Simulation summary

- single adsorbed Ru atom on Ru(0001) surface-alloyed with Ir to 25% of the top layer: r2SCAN+rVV10 (remark: functionals disagree on its spin; the added element's arrangement is assumed) distance to the nearest Ru atom (at the easiest hop's saddle) 2.38 Å, height above the clean surface's outermost atom (at the easiest hop's saddle) 1.94 Å, Bader charge (at the easiest hop's saddle) 0.16 e, magnitude of its Hirshfeld spin moment (at the easiest hop's saddle) 2.28 μB